formula & system & theory & remark & leading-edge position of the O K-edge XAS at σ_abs = 0.25 Mb [eV] & O K-edge absorption centroid position in the 528–548 eV window [eV] & E_peak (O K-edge XAS, peak 1 of 2) [eV] & hν at the 2nd of 2 O K-edge absorption maxima [eV] \\
\hline
InGaZnO₄ in a low-density amorphous state at 5.53 g/cm³ & O atom (neighbours Zn at 1.93 Å (which has 4 O), Zn at 2.01 Å (4 O), In at 2.17 Å (5 O), In at 2.43 Å (5 O)), defect-free, quenched sample 1, 1 eV broadening, energy scale calibrated to ZnO's measured peak & LAK with a full core hole on r²SCAN geometries & such values missed their lab check; a learned potential made the glass & 531.48 & 538.07 & 534.2 & 540.0 \\